Calculated properties

| Formula | System | Method | Remark | a_iso(²⁷Al) [MHz] | ²⁷Al dipolar hyperfine coupling b (A∥ = a_iso + 2b) [MHz] |
|---|---|---|---|---|---|
| AlN | Tc_Al, charge +1, spin 1/2, about Cs symmetry, nucleus: Al with 4 N at 1.86 to 1.95 Å, 2.93 Å from the atom with the most spin | DD-PBE0 on HSE06 geometries | the isotropic part lacks core polarization | 29.6 | 2.32 |